Simulation summary

| Crystal | Space group | Theory | Result |
|---|---|---|---|
| triclinic C₂H₉N₄O₅P | P1̄, triclinic | r²SCAN+rVV10 | rate of change of the band gap with pressure -93.6 meV/GPa; computed volume deformation potential of the band gap a_V 1.57 eV; computed direct band gap deformation potential ∂E_g,dir/∂ln V 1.55 eV; modulus of hydrostatic compression 16.8 GPa |
| tetragonal ordered FeSe₀.₅S₀.₅ | P4mm, tetragonal | r²SCAN+rVV10 | rate of change of the band gap with pressure -70.2 meV/GPa; computed volume deformation potential of the band gap a_V 1.79 eV; computed direct band gap deformation potential ∂E_g,dir/∂ln V 1.37 eV; logarithmic derivative of the magnetic moment with respect to volume 0.20; modulus of hydrostatic compression 25.6 GPa |
| C8H12CdN10O2 | Cc | r²SCAN+rVV10 | rate of change of the band gap with pressure -77.7 meV/GPa; computed volume deformation potential of the band gap a_V 1.00 eV; computed direct band gap deformation potential ∂E_g,dir/∂ln V 0.87 eV; modulus of hydrostatic compression 12.8 GPa |
| monoclinic C₈H₁₄INO₂Si | P2₁, monoclinic | r²SCAN+rVV10 | rate of change of the band gap with pressure 30.1 meV/GPa; computed volume deformation potential of the band gap a_V -0.31 eV; computed direct band gap deformation potential ∂E_g,dir/∂ln V -0.36 eV; modulus of hydrostatic compression 10.2 GPa |